DFT results

Hf3ZrSe8 in P2/m by DFT (PBEsol) => mean atomic volume 24 Å3/atom
double perovskite Ba₂MgTeO₆ by OFR2 => mean atomic volume 13 Å3/atom
RbLiZnF6 in P312 by WC => mean atomic volume 16 Å3/atom
Mo2Si in P-62m by PET-MAD-S 1.6 (machine-learned potential) => mean atomic volume 15 Å3/atom
BaSr₂NiSi₂O₈ in P3̄m1, no. 164 by r2SCAN meta-GGA => mean atomic volume 13 Å3/atom
Al₅AsSb₄ in R3m, no. 160, biaxially strained by -2.4% in the (0001) plane by r2SCAN meta-GGA => mean atomic volume 27 Å3/atom
In₄S₄TeSe in C2/m, no. 12 by HSE06 hybrid DFT => mean atomic volume 26 Å3/atom
TlZnInCl₆ in P312, no. 149 by r2SCAN meta-GGA => mean atomic volume 29 Å3/atom